Calculated properties

[r2SCAN meta-GGA] CdPb₂SSe₂ (I4mm, no. 107), (001) in-plane biaxial strain of +1.6%: calculated band gap = 0.37 eV
[vdW-DF2] InNiPdSn (P4mm, no. 99), -1.2% strain applied along the [001] axis: density of states within about 0.2 eV of the Fermi level = 0.461 states/eV per atom, mean Fermi velocity = 6.213 10⁵ m/s
[HSE06 hybrid DFT] HgMg₄Se₂Te₃ (R3m, no. 160), +0.8% strain applied along the [11-20] axis: electron effective mass = 0.15 m_e
[PET-OMat-S (machine-learned potential)] Ga₄Ni₃Sr₂Zn (P-4m2, no. 115): lowest optical phonon at the zone centre (negative if imaginary) = 41.07 cm⁻¹
[r2SCAN meta-GGA] BaSiZn (P6₃/mmc, no. 194), (10-10) in-plane biaxial strain of +2.4%: density of states within about 0.2 eV of the Fermi level = 0.262 states/eV per atom, energy relative to the unstrained cell = 9.261 meV/atom, mean in-plane stress, positive in tension = 2.313 GPa
[vdW-DF3-opt2] Br₂I₄NbTl₂ (I4/mmm, no. 139): volume = 34.7 Å³/atom
[r2SCAN meta-GGA] K₃NaNb₄O₁₂ (Im-3m, no. 229): formation energy = -2.80 eV/atom
[PET-OMAD-S (machine-learned potential)] Ag₃Cu₂Sn (Cmmm, no. 65) (remark: doubtful: it relaxed to a cell whose proportions differ from the given one's by over 8%): shear modulus (Hill average) = 28.33 GPa, Young's modulus (Hill average) = 78.29 GPa, Poisson's ratio (Hill average) = 0.382, longitudinal speed of sound in a polycrystal = 3.857 km/s, transverse speed of sound in a polycrystal = 1.687 km/s, elastic Debye temperature = 225.9 K
[GGA-PBEsol] NaBiSn2O6 (Cmm2): volume = 13.4 Å³/atom
[r2SCAN meta-GGA] GeSn₂ (P-3m1, no. 164): formation energy = 0.09 eV/atom
[r2SCAN meta-GGA] CdI₄Ti₂ (C2/m, no. 12), (001) in-plane biaxial strain of +0.8%: longest distance from Cd to its first shell of neighbours = 4.139 Å, strain normal to the (001) plane = -0.218 %
[r2SCAN meta-GGA] FeGa₃ (P4₂/mnm, no. 136), +0.75% strain applied along the [100] axis: hole mass (harmonic mean over directions) = 1.530 m_e, energy relative to the unstrained cell = 0.418 meV/atom, uniaxial stress, positive in tension = 1.308 GPa